| formula | system | method | remark | isotropic hyperfine interaction constant of the ¹⁷O nucleus [MHz] | smallest-magnitude principal value of the ¹⁷O hyperfine tensor [MHz] | intermediate-magnitude principal value of the ¹⁷O hyperfine tensor [MHz] | largest-magnitude principal value of the ¹⁷O hyperfine tensor [MHz] |
|---|---|---|---|---|---|---|---|
| amorphous InGaZnO4 (cooled at 3 K/ps) | O atom (neighbours Zn at 2.00 Å (which has 4 O), In at 2.24 Å (6 O), In at 2.25 Å (6 O), In at 2.26 Å (6 O); 2.58 Å from the defect) at interstitial H (charge 0; as H on metal; nearest metals Zn at 1.8 Å, Zn at 1.9 Å, In at 2.5 Å, Ga at 2.8 Å and Zn at 3.4 Å) | LAK on r²SCAN geometries | a learned potential made the glass; the structure isn't a minimum in HSE06; this form is never the stable one in HSE06 | -27.6 | -12.0 | -12.3 | -58.4 |